DFT results

clean (111) surface of rhodium, inhibitor layer of aniline (bound by aniline → C6H6N* + ½ H2), in-plane cell area 0.99 nm² by RPBE//r2SCAN+rVV10 (remark: r2SCAN+rVV10 missed its lab check on layers' densities and losses; its electronic state is in doubt) → stepwise reaction energy per added molecule for a coverage increase from 0 to 1 molecules/nm² -0.04 eV
bare Mo(110), inhibitor layer of pinacolborane (bound by HBpin → BC6H12O2* + ½ H2), 1.54 nm² cell by RPBE//r2SCAN+rVV10 (remark: r2SCAN+rVV10 missed its lab check on layers' densities and losses) → stepwise reaction energy per added molecule for a coverage increase from 0 to 0.7 molecules/nm² 0.01 eV
clean (110) surface of tungsten, inhibitor layer of (tert-butyl)(dimethylamino)dimethylsilane (bound by SiMe2(tBu)(NMe2) → SiC8H20N* + ½ H2), in-plane cell area 1.48 nm² by optB88-vdW//r2SCAN+rVV10 (remark: r2SCAN+rVV10 missed its lab check on layers' densities and losses; its electronic state is in doubt) → stepwise reaction energy per added molecule for a coverage increase from 0 to 0.7 molecules/nm² -1.30 eV
amorphous HfO<sub>2</sub> with 6.7 OH/nm², inhibitor layer of (dimethylamino)dimethyl(3,3,3-trifluoropropyl)silane (bound by SiMe2(C2H4CF3)(NMe2) + H* → SiC5H10F3* + C2H7N), in-plane cell area 1.19 nm² by ωB97M-V//r2SCAN+rVV10 (remark: r2SCAN+rVV10 missed its lab check on layers' densities and losses; one patch of a glass that a learned potential made) → stepwise reaction energy per added molecule for a coverage increase from 0 to 0.8 molecules/nm² -1.44 eV
bare TaN(100), cubic phase, distorted, inhibitor layer of pyridine (bound by pyridine → C5H4N* + ½ H2), in-plane cell area 1.54 nm² by RPBE//r2SCAN+rVV10 (remark: r2SCAN+rVV10 missed its lab check on layers' densities and losses; its electronic state is in doubt; r2SCAN+rVV10's magnetism here may be an artefact) → stepwise reaction energy per added molecule for a coverage increase from 0 to 0.6 molecules/nm² -0.92 eV
native cobalt oxide, modelled as wurtzite CoO(0001) with 5.7 bridging OH/nm², inhibitor layer of bis(dimethylamino)dimethylsilane (bound by SiMe2(NMe2)2 + H* → SiC4H12N* + C2H7N), in-plane cell area 1.40 nm² by r2SCAN+rVV10 (remark: this method missed its lab check on layers' densities and losses; this form may be reached only by further steps) → stepwise reaction energy per added molecule for a coverage increase from 0 to 0.7 molecules/nm² -1.21 eV
bare (100) face of TiN, inhibitor layer of pinacolborane (bound by HBpin → HBpin*), in-plane cell area 1.78 nm² by rev-vdW-DF2//r2SCAN+rVV10 (remark: r2SCAN+rVV10 missed its lab check on layers' densities and losses; its electronic state is in doubt) → stepwise reaction energy per added molecule for a coverage increase from 0 to 0.6 molecules/nm² -1.41 eV
clean (0001) surface of ruthenium, inhibitor layer of pinacolborane (bound by HBpin → BC6H12O2* + ½ H2), in-plane cell area 1.57 nm² by r2SCAN+rVV10 (remark: this method missed its lab check on layers' densities and losses) → stepwise reaction energy per added molecule for a coverage increase from 0 to 0.6 molecules/nm² -1.46 eV
bare WC(0001) with an outermost W layer, inhibitor layer of (dimethylamino)trimethylsilane (bound by SiMe3(NMe2) → SiC4H12N* + CH3*), in-plane cell area 0.88 nm² by RPBE//r2SCAN+rVV10 (remark: r2SCAN+rVV10 missed its lab check on layers' densities and losses; another form of the layer is likelier; sensitive to the site; this form may be reached only by further steps) → stepwise reaction energy per added molecule for a coverage increase from 0 to 1.1 molecules/nm² -1.02 eV
clean (100) surface of copper, inhibitor layer of butanethiol (bound by BuSH → C4H9S* + ½ H2), in-plane cell area 1.01 nm² by RPBE//r2SCAN+rVV10 (remark: r2SCAN+rVV10 missed its lab check on layers' densities and losses) → stepwise reaction energy per added molecule for a coverage increase from 0 to 1 molecules/nm² -0.62 eV
clean (111) surface of iridium, inhibitor layer of (dimethylamino)trimethylsilane (bound by SiMe3(NMe2) → SiC5H14N* + ½ H2), in-plane cell area 1.59 nm² by optB88-vdW//r2SCAN+rVV10 (remark: r2SCAN+rVV10 missed its lab check on layers' densities and losses) → stepwise reaction energy per added molecule for a coverage increase from 0 to 0.6 molecules/nm² -1.09 eV
Si<sub>0.5</sub>Ge<sub>0.5</sub>(100) with OH on the Si end and H on the Ge end of each dimer, placed on alternate sides of the row, inhibitor layer of (dimethylamino)trimethylsilane (bound by SiMe3(NMe2) + H* → SiC3H9* + C2H7N), in-plane cell area 1.22 nm² by ωB97M-V//r2SCAN+rVV10 (remark: r2SCAN+rVV10 missed its lab check on layers' densities and losses) → stepwise reaction energy per added molecule for a coverage increase from 0 to 0.8 molecules/nm² -1.12 eV